We ran LDA on TiCo3 (#139) and found that its net magnetic moment is 0.00 μB/atom.
When rubidium tetrathioarsenate (#217) is calculated with HSE06, the calculated smallest direct gap is 3.470 eV and the hole mass (harmonic mean over directions) is 1.897 m_e.
When SrPtGe3 (#107) is calculated with r2SCAN, the lattice constant a is 4.514 Å, the lattice constant c is 10.11 Å, the density is 8.071 g/cm³, the mean distance to the nearest neighbour is 2.665 Å, the shortest distance from Ge to its first shell of neighbours is 2.479 Å and the longest distance from Ge to its first shell of neighbours is 2.695 Å. As measured, it has a = 4.486, c = 10.136 Å (BaNiSn3 type, powder, X-ray Rietveld refinement).
When AgAuZnSiTe4 (#82) is calculated with CAM-B3LYP, the calculated band gap is 2.93 eV.
When HfAu2 (#139) (under 6 GPa pressure) is calculated with r2SCAN, the change in volume is -3.190 %.
When Cs2Pb2STe2 (#12) is calculated with r2SCAN, the formation energy is -0.87 eV/atom.
When ZrSn2S6 (#162) is calculated with vdW-DF, the hole mass (harmonic mean over directions) is 0.710 m_e.
We ran HISS on chromia (#71) (parallel spin configuration) and found that its net magnetic moment is 1.20 μB/atom.